Simulation summary

Calculations on Nb substituting for Mo (site 1 of 4) in TiMo7 [Cmmm] (3.57% Nb) with DFT (PBEsol) yield an average DOS within approximately ±0.4 eV of the Fermi level of 0.579 states/eV per atom.
With HSE06@PBE, we obtain for Ge2Sb4Se3Te5 [Cm] a calculated Eg of 0.5 eV.
With DFT (PBE), we obtain for an In2AlSbAs2(11-20) slab [P3m1] (6.6 Å film) a mean nearest-neighbour distance of 2.604 Å, a slab thickness between the outermost nuclei of 5.325 Å and a minimum distance between any two atoms of 2.447 Å.
With DFT (PBEsol), we obtain for an orthorhombic NiGe(1 0 0) slab [Pnma] (8.0 Å film) an E_surf of 2.0 J/m^2.
Calculations on a neutral missing Se atom in Hf2S3Se [P3m1] (24-atom cell) with HSEsol (remark: doubtful: the moment doesn't fit the electron count, so bands are partly filled on this k-mesh) yield a calculated widest DOS gap near the Fermi level EF of 0.523 eV, a calculated highest occupied to lowest unoccupied eigenvalue gap of 0.000 eV, a total spin magnetic moment of the cell of 1.5 Bohr magnetons and a max. atomic spin moment ms of 0.203 Bohr magnetons.
Calculations on an ε-TiO(10-10) slab (11.4 Å film) with DFT (r2SCAN) (remark: doubtful: it includes the strain energy of another functional's geometry) yield an E_surf of 2.2 J/m^2.
With MACE-MPA-0 (machine-learned potential), we obtain for N incorporated on the C sublattice in rock-salt VC [Fm-3m] (1 in 16) a substitution energy E_sub of -1.2 eV.
Calculations on a neutral missing N atom (next to 3 Mo and 1 W) in TaW2MoN4 [P3m1] (32-atom cell, from the pure elements) with PET-OMat-S (machine-learned potential) yield a ΔEf of 1.4 eV.
Calculations on Ga substituting for As (5-fold site) in LaIr2As2 [Cmme] (1 in 12) with DFT (PBE) yield a unit-cell parameter a of 6.150 Å, a b of 6.160 Å, a c lattice constant of 10.05 Å, an average distance from the dopant site to its 5 nearest neighbors of 2.595 Å and a relative change in mean atomic volume of 0.287 %.
Calculations on a nanosheet of SnPt2S6 with DFT (PBEsol) yield an EA of 4.6 eV.
With DFT (r2SCAN), we obtain for an YNi2B2C(1 0 0) slab [I4/mmm] (5.3 Å film) an average DOS within approximately ±0.2 eV of the Fermi level of 0.489 states/eV per atom.
Calculations on a tetragonal Fe2As(1 0 0) slab [P4/nmm] (9.2 Å film) with DFT (PBE) yield an average DOS within approximately ±0.2 eV of the Fermi level of 0.899 states/eV per atom, a spin polarization around the Fermi energy of -47.68 % and a max. atomic spin moment ms of 2.644 Bohr magnetons.
Calculations on Ru3Pt [Pm-3m] with DFT (PBEsol) yield a unit-cell parameter a of 3.798 Å, a density of 15.10 g cm⁻³, a mean nearest-neighbour distance of 2.686 Å and a minimum distance between any two atoms of 2.686 Å.
Calculations on Ge2BiSbSe5 [Cm] with SevenNet-0 (machine-learned potential) yield a formation energy per atom of -0.3 eV per atom.
Calculations on a slab cut parallel to the (001) plane of HfO2 (about 8 Å thick, with Zr for the outermost Hf) with DFT (PBEsol) yield an ionization energy of 5.1 eV.
Calculations on HfIr3Rh3As4 [Amm2] with WC yield an average DOS within approximately ±0.4 eV of the Fermi level of 0.511 states/eV per atom.
Calculations on FeNiB2 [Pmn2_1] with DFT (PBE) (remark: doubtful) yield an average DOS within approximately ±0.2 eV of the Fermi level of 0.311 states/eV per atom.
With DFT (LDA), we obtain for Nb incorporated on the Mo sublattice in MoSi2 [Fmmm] (under +0.75% of biaxial strain in the (110) plane, 1 in 9) an average DOS within approximately ±0.4 eV of the Fermi level of 0.184 states/eV per atom.
Calculations on a GaAl3As4(11-20) slab [P-3m1] (3.7 Å film) with DFT (r2SCAN) (remark: doubtful: it includes the strain energy of another functional's geometry) yield an E_surf of 0.2 J/m^2.
Calculations on P incorporated on the C sublattice in NbMo2CN2 [P-6m2] (1 in 4) with rVV10 yield an average DOS within approximately ±0.4 eV of the Fermi level of 0.310 states/eV per atom.
Calculations on a (111) film of CoSi2 (about 12 Å thick, with V for the outermost Si) with DFT (PBEsol) yield a work function φ of 3.5 eV.
With hybrid DFT (HSE06), we obtain for a nanosheet of Bi2Sb2SeSTe4 (remark: doubtful) an ionization energy of 6.1 eV.
Calculations on a NiAl(11-20) slab [R-3m] (8.1 Å film) with DFT (PBE) yield an average DOS within approximately ±0.2 eV of the Fermi level of 0.600 states/eV per atom.
With DFT (LDA), we obtain for Cl incorporated on the S sublattice (site 2 of 2) in MoSeS [C2/m] (1 in 8) a substitution energy E_sub of 1.1 eV.
With PW91, we obtain for Ca incorporated on the Ba sublattice in KBa2AsBr2 [Amm2] (1 in 8) a calculated widest DOS gap near the Fermi level EF of 1.284 eV and a calculated highest occupied to lowest unoccupied eigenvalue gap of 1.284 eV.
Calculations on a nanosheet of SiS2 [P4_2/nmc] (2 layers) with r2SCAN+D3(BJ) yield an EA of 3.8 eV.
With DFT (PBE), we obtain for KEuAu2Al2 [Cm] a max. atomic spin moment ms of 6.773 Bohr magnetons.
Calculations on a rutile SnO2(1 0 0) slab [P4_2/mnm] (11.9 Å film) with PBE+D3(BJ) yield an EA of 6.5 eV. Measurements on SnO2 (P42/mnm) find an electron affinity of 4.8 eV.
With DFT (r2SCAN), we obtain for a ScZnAlO4(11-20) slab [R3m] (4.8 Å film) an ionization energy of 6.0 eV.
Calculations on a slab cut parallel to the (100) plane of W3Ge2Si4 (about 12 Å thick ({112} on the underlying tetragonal axes), with Pt for the outermost Si) with revPBE yield a calculated Eg of 0.0 eV.
Calculations on Na3Ag2F5 [Immm] with DFT (PBE) yield a unit-cell parameter a of 3.378 Å, a b of 4.851 Å and a c lattice constant of 17.43 Å.
Calculations on the (110) surface of β-Sn [I41/amd] (10.3 Å film) with DFT (LDA) yield a work function φ of 4.5 eV. Experimentally, Sn (β (white), I41/amd) has a work function of 4.42 eV (photoelectric).